{"formula": "clean RuAl(110) surface", "case": "Cl atom (bonded to Al and 2 Ru of the surface) of reacted TiCl4 (split into Cl3Ti (on Al and Ru) and Cl (on Al and Ru)), coverage = 1.00/nm2", "xc": "PBEsol ΔSCF on r²SCAN+rVV10 geometries", "remark": "its lab check passed, but had no case like this; other products may be lower", "Cl 2p3/2 BE (vs. EF, one-point calibration to experiment) [eV]": 198.95}
{"formula": "c-silicon", "case": "complex formed by H in an interstitial position and a substitutional Au atom (Hᵢ–Au_Si), charge -1, spin 1/2, about C1 symmetry, nucleus: Si with 3 Si at 2.32 to 2.35 Å, 1 Au at 2.45 Å and 1 H at 2.62 Å, with the most spin", "xc": "r²SCAN on HSE06 geometries", "Voronoi atomic spin population ρ [electrons]": 0.205}
{"formula": "single W atom adsorbed on a suspended 2H-WS₂ monolayer", "xc": "rev-vdW-DF2", "remark": "the same atoms are lower as another defect; not checked against measurements", "binding energy of the free neutral atom to the sheet (positive if bound) [eV]": 2.44}
{"formula": "saddle point for H migration into the Al-terminated (110) surface of Al₃Ti", "case": "1.4 H/nm², most stable surface site ↔ most stable subsurface site within the top 2.15 Å", "xc": "rev-vdW-DF2", "maximum host-atom displacement [Å]": 0.34, "host-lattice distortion energy E_dist [eV]": 0.25}
{"formula": "gaseous YO(OH)⁺", "case": "doublet, cation of: hydroxooxoyttrium", "xc": "ωB97X-D3(BJ)", "shortest distance from the central yttrium atom to a ligand oxygen atom [Å]": 1.922, "maximum centre-to-ligand Y–O distance [Å]": 2.020, "oxygen–yttrium–oxygen angle [°]": 109}
{"formula": "complexation equilibrium [Pb(H₂O)₆]²⁺ + C₃H₂O₄²⁻ ⇌ [Pb(C₃H₂O₄)(H₂O)₃] + 3 H₂O in water", "case": "ligand, in any protonation state: malonate", "xc": "PBE0-D3(BJ)/SMD//B3LYP-D4 with 12 explicit outer waters", "remark": "the same calculation in ωB97M-V/SMD missed its lab check; the method's mean absolute error on like measurements is 2.2 log units", "common logarithm of the equilibrium binding constant at 25 °C": 7.6}
{"formula": "three-step thermal ALD of Mo₃Si with MoCl₄, Si₂Cl₆ and H₂ pulses, in that order, on Si-terminated Mo₃Si(110)", "case": "doses: 10 Pa for 2 s then 100 Pa for 10 s then 100 Pa for 10 s, with 5 s purges", "xc": "a mean-field microkinetic model on rev-vdW-DF2 (worse than guessing on published processes)", "remark": "this model missed its lab check; rests on which adsorbates are assumed to crowd each other; the precursor may go on decomposing, so the real window may end far lower; the film may be impure; a dose's limit may be the assumed depth at some temperatures", "low-temperature edge of the ALD window for temperatures scanned from 50 to 400 °C [°C]": 125, "ALD window upper limit (scan range 50–400 °C) [°C]": 225}
{"formula": "Si4O5N2 on Si(001)", "case": "Si dangling bond (backed by three Si, a centre of the Pb family) near the interface, 0.9 Å into the Si from interface 1, total charge 0, reaction: Si• + H2 → Si-H + H", "xc": "HISS + transition-state theory with a kT/h prefactor", "remark": "one path at one site in one model; the released atom ends up bonded, not free; the reactants have a lower arrangement; the same calculation in HSE06 missed its lab check", "log10(kf/s⁻¹) with zero-point energy correction at 125 °C": 9.8, "log10(kf/s⁻¹) with zero-point energy correction at 400 °C": 11.3}
{"formula": "PH₃ on unpassivated amorphous InGaZnO₄", "case": "not dissociated, surface concentration 0.86E14 cm-2", "xc": "r²SCAN+rVV10", "remark": "not checked against measurements; one small patch, and a learned potential made the glass", "adsorption energy (negative if bound) [eV]": -1.18}
{"formula": "slab model of the monoclinic HfO₂ (001) surface (P21/c, free-standing, 6 cation layers)", "case": "after adsorption of 1 HCl per 26 Å² on each of the two surfaces", "xc": "r²SCAN+rVV10", "remark": "not checked against measurements; sensitive to the arrangement of H; the k-mesh can miss a band edge", "depth of the bulk conduction band minimum below the mean vacuum level of the two faces [eV]": 3.35}
{"formula": "adsorbed H₂ on Co(0001)", "xc": "r²SCAN+rVV10//rev-vdW-DF2", "remark": "the same calculation in rev-vdW-DF2 missed its lab check", "adsorption energy E_ads (negative = bound) [eV]": -0.34}
{"formula": "α-cristobalite SiO2(101) with 4.9 single silanols per nm²", "case": "N atom (in C4H13N2Si; bonded to 2 C and Si) of the adsorbed product of the step O-H* + SiH(NMe2)3 → O-SiH(NMe2)2* + HNMe2, coverage 0.61 per nm²", "xc": "r²SCAN on r²SCAN+rVV10 geometries", "remark": "the product may have lower forms", "Bader charge on N in the ground state [e]": -1.58, "Bader charge on N in the core-hole state, including the charge of the hole [e]": -1.34, "ΔN_Bader of the adsorbate (core-hole state minus ground state, overestimates charge transfer)": 0.08}